Simulation summary

formula  symmetry  system  method  remark  calculated band gap [eV]
Co4CuSn5  P4/mmm  -  DFT (LDA)  -  0.00
NaLaTi2O6 (sodium lanthanum titanate)  P4/mmm  [110] axis strained uniaxially by +0.8%  PBEsol+U  -  2.47
ordered NbMo2.5W2.5  P2/c  -  hybrid DFT (HSE06)  -  0.00
C22H12S2  P21  +3% shear strain between [010] and [100]  PBEsol+D3  doubtful: the cells may differ in a second way, such as a distortion that only some of them made, so their differences needn't come from the stated change  1.38